First-principles data

compound, space group, case, method, remark, result
α-quartz GeO2, P3121, "S migration by the vacancy mechanism, path: the lowest for long-range travel along one line, on O's site, paired with a vacancy of O, charge +2", DD-r²SCAN, a rival form or path lies close; depends on the cell's size; not checked against measurements, "pressure derivative of the migration barrier, dE_m/dP -8.8 Å^3; ∂Em/∂ε_biax in the (001) plane, tensile strain positive -33 meV/%; minimum strain derivative of the migration barrier over orientations, uniaxial stress along [100] (tensile strain positive) -124 meV/%; highest change in migration barrier per unit tensile strain over all orientations, uniaxial stress along [100] 70 meV/%"
θ-Al2O3, C2/m, "Be migration by the interstitial mechanism, path: the lowest for long-range travel along one line, charge +2", r²SCAN, a rival form or path lies close; not checked against measurements, "pressure derivative of the migration barrier, dE_m/dP -0.7 Å^3; ∂Em/∂ε_biax in the (001) plane, tensile strain positive 126 meV/%; change in migration barrier per unit tensile strain, uniaxial stress along [100] 110 meV/%"